Simulation summary

Calculations on tetragonal AuMn7N2 (P4/mmm, No. 123) with r2SCAN yield a volume-normalized absorption cross section of a small nanosphere in water (400–700 nm) of 14 μm²/μm³ and a volume-normalized absorption cross section of a small nanosphere in water (700–1350 nm) of 5.3 μm²/μm³.